r2SCAN run on Li2Ti3O7 (P21/m), neutral Ti vacancy finished: change of the net moment by a vacancy = 0.00 μB
r2SCAN run on La2Rh2In (C2/c), (101) surface finished: work function = 3.14 eV
r2SCAN run on Mg6Pb2Si (Immm), (110) surface finished: surface energy = 0.50 J/m2
r2SCAN run on In7Ga(AsF6)8 (R-3) finished: net moment = 0.00 μB/atom
r2SCAN run on Li2HgSiSe4 (I-42m), (001) surface finished: surface energy = 0.39 J/m2
PBEsol run on NdZr₁₅O₃₂ (P1) finished: bulk modulus = 184 GPa
r2SCAN+rVV10 run on CdGa4P4S (Cm), (510) surface finished: semilocal ionisation energy = 5.65 eV, semilocal electron affinity = 3.64 eV
r2SCAN+rVV10 run on MgBi₂ (C2/m) finished: density = 8.55 g/cm³, energy above competing phases = 125 meV/atom, cohesive energy = 2.35 eV/atom, states at Fermi level = 0.40 per eV per atom
r2SCAN run on Hf₁₂Sn₃TaO₃₂ (C2) finished: bulk modulus = 182 GPa
RPBE run on Ti₂V₂Co(110) surface (I4/mmm) (remark: on (110)) finished: barrier to splitting gaseous N2 in RPBE = 0.00 eV
r2SCANh run on Mg₁₆Ti₇SnO₃₂ (C2) finished: energy of formation = -3.10 eV/atom
HSE06 run on CsGdHgTe₃ (Cmcm) finished: calculated band gap = 1.74 eV
r2SCAN run on TaNb₅C₆ (C2/m) finished: volume = 11.2 Å³/atom
r2SCAN run on Y₁₆RuW₇O₄₈ (P1) (remark: the magnetic order is undecided) finished: largest atomic moment = 0.97 μB, magnetisation = 0.02 T, lead of parallel spins over the best other order = 0.0 meV per magnetic atom
HSE06 with spin-orbit coupling run on Ba₂PbBi₂ (Immm) finished: narrowing of HSE06's band gap by spin-orbit coupling = 0.00 eV
r2SCAN run on Ba₃OsN₃(10-10) surface (P6₃/m) finished: surface energy = 0.60 J/m2
r2SCAN+U+rVV10 run on Cu2VO3(PO4) (Cc), (010) surface (remark: perhaps lowered by a distortion) finished: surface energy = 0.81 J/m2
the study of adsorption in HSE06 (starting from r2SCAN's structures) run on orthorhombic MgSiN2 (Pna21), (100) surface finished: adsorption energy of O by HSE06 = 1.40 eV, adsorption energy of S by HSE06 = -0.50 eV, adsorption energy of O less that of S by HSE06 = 1.90 eV
r2SCAN run on Pt2GaSi2 (P63/mmc), (10-10) surface finished: surface energy = 1.15 J/m2
r2SCAN+rVV10 run on MgCdZn₂Te₄ (I-42m), neutral Cd vacancy defect, Cd-rich finished: defect formation energy = 2.93 eV
r2SCAN run on Ni₅Ge₂ (P6₃cm), O in an interstitial position finished: binding energy of one added O atom = 0.10 eV, volume that one added O atom takes up = 11.3 Å³, change of the cell's net moment with one O atom added = 0.00 μB
r2SCAN run on Na₃Ca₃AlP₄ (P6₃mc) finished: density = 2.21 g/cm³, energy above competing phases = -36 meV/atom, cohesive energy = 3.45 eV/atom; vs experimental value: Na3Ca3AlP4 (phase not stated): density = 2.21 g/cm³ (200 K, hexagonal, X-ray density)
r2SCAN run on Mg5Al2 (Ibam), (101) surface finished: work function = 3.87 eV
r2SCAN, without spin-orbit coupling, over all directions run on Ag₂GaAlO₄ (P-3m1) finished: mean electron mass = 0.43 m_e
r2SCAN run on PtCu₂Zn (P4/mmm) finished: bulk modulus = 181 GPa
HSE06+D3 run on LiZnCl₃ (Cmc2₁) finished: calculated band gap = 5.87 eV
r2SCAN run on Cu4Se5S (Pmmn), neutral Cu vacancy finished: change of the net moment by a vacancy = 0.00 μB
r2SCAN+rVV10 run on Sc4Te5S (C2/m) finished: volume = 27.6 Å³/atom
r2SCAN run on Ti₃Pd (Pm-3n) (remark: the magnetic order is undecided) finished: largest atomic moment = 0.44 μB, magnetisation = 0.09 T, size of the spin polarisation at Fermi level = 1 %, lead of parallel spins over the best other order = -6 meV per magnetic atom
PBEsol run on Ti₆₃Bi (Fmm2) finished: bulk modulus = 119 GPa
r2SCAN run on Ni₄Al₃Si(211) surface (Im-3m), no spin finished: surface energy = 1.83 J/m2
vdW-DF-cx run on Nb₂PtTe₆ (C2/m) finished: density = 8.26 g/cm³, energy above competing phases = 32 meV/atom, states at Fermi level = 0.45 per eV per atom